Simulation summary

Calculations on the (100) surface of CdZn4STe4 in Imm2 (8.7 Å film) with Stillinger-Weber (force field) yield an E_surf of 0.75 J/m^2.
Calculations on a (100)-oriented surface of AsIn₃PSb in Imm2, orthorhombic (slab thickness = 8.9 Å) with SCAN (remark: doubtful: it includes the strain energy of another functional's geometry) yield an E_surf of 0.51 J/m^2.
Calculations on a (100)-oriented surface of BaO₆PbSn₂ in I-42m, tetragonal (slab thickness = 5.8 Å) with PET-OMat-S (machine-learned potential) yield an E_surf of 0.65 J/m^2.
Calculations on the (11-20) surface of Hg4CdSeTe4 in R3m (6.8 Å film) with r2SCAN+rVV10 (remark: doubtful: it includes the strain energy of another functional's geometry) yield an E_surf of 0.29 J/m^2.
Calculations on the (11-20) surface of In4AlP5 in R3m (6.2 Å film) with PET-OMat-S (machine-learned potential) yield an E_surf of 0.64 J/m^2.
Calculations on a (010)-oriented surface of La₂NiO₆Sn in P2₁/c, monoclinic (slab thickness = 11.6 Å) with DFT-PBE yield an E_surf of 0.98 J/m^2.
Calculations on a (110)-oriented surface of AlH₄Li in P-43m, cubic (slab thickness = 8.5 Å) with AM05 (remark: doubtful: it includes the strain energy of another functional's geometry) yield an E_surf of 0.17 J/m^2.
With DFT-PBE, we obtain for the (110) surface of NbN in I41md (5.1 Å film) an E_surf of 2.72 J/m^2.
With DFT-PBE, we obtain for the (0001) surface of La3Y in P63/mmc (12.0 Å film) an E_surf of 0.77 J/m^2.
Calculations on the (100) surface of RuCuAl4 in I422 (8.9 Å film) with DFT-PBEsol yield an E_surf of 1.84 J/m^2.
With SevenNet-l3i5+D3(BJ) (machine-learned potential), we obtain for a (010)-oriented surface of ordered Mg₀.₅Hg₀.₂₅Zn₀.₂₅Se in Cm, monoclinic (slab thickness = 10.5 Å) an E_surf of 0.49 J/m^2.
With DFT (r2SCAN), we obtain for a (11-20)-oriented surface of rhombohedral perovskite AlLaO₃ (slab thickness = 8.0 Å) an E_surf of 1.49 J/m^2.